Simulation summary

According to r2SCAN+D3(BJ), Te2Se [P63mc] has a lowest Γ-point phonon frequency excluding acoustic modes (imaginary reported as negative) of 20.07 1/cm.
At the PET-OMAD-S (machine-learned potential) level, VRhZn [P4/nmm] (-2% biaxial strain in the (001) plane) shows a lowest Γ-point phonon frequency excluding acoustic modes (imaginary reported as negative) of 99.27 1/cm.
At the PBEsol+DMFT level, Sc2RuPt [P4/mmm] shows a long-time d-shell moment in the paramagnet (maximum over sites) of 0.000 μ_B, a largest instantaneous d-shell magnetic moment of 1.420 μ_B and an effective mass enhancement of 1.015.
According to DFT-HSE06, Rb₂FCl [R-3m] has a calculated smallest direct gap of 6.215 eV.